PBE+D3(BJ) run on NbTaS3Se (Pm) finished: formation enthalpy = -1.1 eV atom⁻¹
DFT (PBEsol) run on In2Al4As3P3 (P3m1) finished: formation enthalpy = -0.4 eV atom⁻¹